Computed values

DFT-r2SCAN gives ordered In₀.₂₅Ga₀.₂₅Al₀.₅Sb (P1) (Cm configuration, 54% heteroatomic pairs) an energy relative to the Cm ordering with 46% unlike pairs of 1.516 meV per atom.